Calculated properties

amorphous ternary oxide containing indium and zinc in a mole ratio of 1 to 5, O atom (neighbours Zn at 1.94 Å (which has 4 O), Zn at 2.00 Å (4 O), Zn at 2.09 Å (5 O), In at 2.17 Å (5 O)), non-defective cell, melt-quench realization 2 by HSE06 ΔSCF on r2SCAN geometries (remark: not checked against measurements; a learned potential made the glass) -> core-level O 1s binding-energy shift (relative to its element's mean in the defect-free film) 0.17 eV